alpha-gallium fluoride by first-order quasi-harmonic phonons in HSE06 (with r2SCAN's k-mesh correction) -> fraction of the positive expansion contribution compensated by NTE modes (mode Grüneisen parameter γ_i < 0) at 300 K, calculated with HSE06 1 %, lattice thermal expansion coefficient (1/a)(da/dT) at 300 K using HSE06 32.8 ppm/°C, b-axis CTE (HSE06, 300 K) 32.8 ppm/°C, c-axis CTE (HSE06, 300 K) 1.6 ppm/°C, minimum linear thermal expansion coefficient over all directions at 300 K (HSE06) 1.6 ppm/°C, maximum linear thermal expansion coefficient over all directions at 300 K (HSE06) 32.8 ppm/°C